| Formula | Symmetry | Method | Energy of formation [eV/atom] |
|---|---|---|---|
| Y2Re3Ir | R-3m | r²SCAN | -0.38 |
| MgTiGe₃O₉ | P1̄, triclinic | r²SCAN | -2.29 |
| Cu3AuO4 | P-6m2 | r²SCAN | -0.57 |
| Ta₆NiRh | Pm3̄, cubic | r²SCAN | -0.22 |
| SrTi₄(AsO₄)₆ | R3̄, rhombohedral | r²SCAN | -2.16 |
| PdSeS | P2₁2₁2₁, orthorhombic | r2SCAN+rVV10 | -0.32 |
| NaCa₇W₈O₃₁F | P1, triclinic | r2SCANh | -2.79 |
| SnSi₂O₆ | C2/c, monoclinic | r²SCAN | -2.58 |